{"compound": "Ca2 Ga4 In1 Zn3", "space_group": "P-4m2", "system": "neutral V_Ca center, 30-atom supercell, referenced to the pure elements", "method": "PET-OMAD-S (machine-learned potential)", "defect formation energy [eV]": 2.80}
{"compound": "Mo5 Nb1 W2", "space_group": "I4/mmm", "system": "neutral V_Nb center, 32-atom supercell, referenced to the pure elements", "method": "PBEsol", "defect formation energy [eV]": 4.13}
{"compound": "Sc2VInN", "space_group": "P4/mmm", "system": "neutral In vacancy, 30-atom cell, from the pure elements", "method": "LDA", "remark": "doubtful: it includes the strain energy of another functional's geometry", "defect formation energy [eV]": 3.66}
{"compound": "Al3 Ga1 In2 Sb6", "space_group": "P-4m2", "system": "neutral V_Sb center (site 3 of 3), 24-atom supercell, referenced to the pure elements", "method": "r2SCAN", "defect formation energy [eV]": 3.22}
{"compound": "Cd5ZnS3Se3", "space_group": "Cm", "system": "neutral Cd vacancy (site 4 of 5), 24-atom cell, from the pure elements", "method": "r2SCAN+rVV10", "remark": "doubtful: it includes the strain energy of another functional's geometry", "defect formation energy [eV]": 4.28}
{"compound": "In1 S2 Sc4", "space_group": "Cmcm", "system": "neutral V_In center, 28-atom supercell, referenced to the pure elements", "method": "AM05", "remark": "doubtful: it includes the strain energy of another functional's geometry", "defect formation energy [eV]": 2.41}
{"compound": "BaTiN2", "space_group": "P4/nmm", "system": "neutral N vacancy (4-fold site), 32-atom cell, from the pure elements", "method": "r2SCAN", "defect formation energy [eV]": 3.17}
{"compound": "Ba1 La1 O5 Ti2", "space_group": "P4/mmm", "system": "neutral La_i center, 36-atom supercell, referenced to the pure elements", "method": "PET-OMat-S (machine-learned potential)", "defect formation energy [eV]": 7.72}
{"compound": "Co1 Ge2 Sr1", "space_group": "R-3m", "system": "neutral V_Sr center, 32-atom supercell, referenced to the pure elements", "method": "PET-OMat-S (machine-learned potential)", "defect formation energy [eV]": 2.48}
{"compound": "ordered In0.25Ga0.75As0.25Sb0.75", "space_group": "Cm", "system": "neutral V_Sb center (next to 5 Ga and 2 Sb), 32-atom supercell, referenced to the pure elements", "method": "PBEsol", "defect formation energy [eV]": 0.74}
{"compound": "La4 P2 Sb1 Se1", "space_group": "P2/m", "system": "neutral Se_P center (site 1 of 2), 32-atom supercell, referenced to the pure elements", "method": "LDA", "remark": "doubtful: it includes the strain energy of another functional's geometry", "defect formation energy [eV]": -1.09}
{"compound": "Fe4 Ti1 Zn1", "space_group": "F-43m", "system": "neutral Ti_Fe center, 24-atom supercell, referenced to the pure elements", "method": "r2SCAN", "remark": "doubtful", "defect formation energy [eV]": 0.16}
{"compound": "ordered Sn0.25Ge0.125Si0.625", "space_group": "P3m1", "system": "neutral Si_Ge center (site 2 of 2), 64-atom supercell, referenced to the pure elements", "method": "PET-MAD-S 1.6 (machine-learned potential)", "defect formation energy [eV]": 0.07}
{"compound": "Bi2 Ge2 Mn1 Pt7", "space_group": "I4/mmm", "system": "neutral Mn_Ge center, 24-atom supercell, referenced to the pure elements", "method": "r2SCAN", "defect formation energy [eV]": 1.18}
{"compound": "ordered Mg0.25Cd0.25Hg0.5Se", "space_group": "P3m1", "system": "neutral O_i center, 32-atom supercell, referenced to the pure elements", "method": "MACE-MPA-0 (machine-learned potential)", "remark": "doubtful", "defect formation energy [eV]": -1.00}
{"compound": "HfIr2In", "space_group": "I4/mmm", "system": "neutral In-on-Hf antisite, 32-atom cell, from the pure elements", "method": "PET-OMat-S (machine-learned potential)", "defect formation energy [eV]": 2.32}
{"compound": "TaRuFeAl", "space_group": "F-43m", "system": "neutral Fe-on-Ta antisite, 32-atom cell, from the pure elements", "method": "r2SCAN", "defect formation energy [eV]": 1.84}
{"compound": "Ca3 In1 Ni8", "space_group": "R3m", "system": "neutral V_Ni center (site 3 of 4), 36-atom supercell, referenced to the pure elements", "method": "rMS-RPBEl", "remark": "doubtful: it includes the strain energy of another functional's geometry", "defect formation energy [eV]": 1.30}
{"compound": "Ba1 Bi1 Fe1 La1 O6", "space_group": "Cm", "system": "neutral H_i center, 30-atom supercell, referenced to the pure elements", "method": "BEEF-vdW", "remark": "doubtful: it includes the strain energy of another functional's geometry", "defect formation energy [eV]": 0.45}
{"compound": "Ga2 Ir1 La5", "space_group": "Pbam", "system": "neutral V_La center (next to 2 Ir), 32-atom supercell, referenced to the pure elements", "method": "HSE06", "remark": "doubtful: it includes the strain energy of another functional's geometry", "defect formation energy [eV]": 1.91}
{"compound": "ordered In0.875Ga0.125Te0.25Se0.75", "space_group": "Pm", "system": "neutral V_In center (site 2 of 7), 32-atom supercell, referenced to the pure elements", "method": "HSE06+D3(BJ)", "remark": "doubtful: it includes the strain energy of another functional's geometry", "defect formation energy [eV]": 2.79}
{"compound": "Ba1 Fe1 Si3", "space_group": "I4mm", "system": "neutral V_Fe center, 25-atom supercell, referenced to the pure elements", "method": "optB86b-vdW", "remark": "doubtful: it includes the strain energy of another functional's geometry", "defect formation energy [eV]": 0.16}
{"compound": "Mo1 Ta1 W6", "space_group": "Cmmm", "system": "neutral V_Ta center, 32-atom supercell, referenced to the pure elements", "method": "PET-OMAD-S (machine-learned potential)", "defect formation energy [eV]": 3.93}
{"compound": "N6 Nb1 Ti3 Zr2", "space_group": "Pmm2", "system": "neutral V_N center (site 6 of 6), 48-atom supercell, referenced to the pure elements", "method": "PET-OMAD-S (machine-learned potential)", "defect formation energy [eV]": 2.25}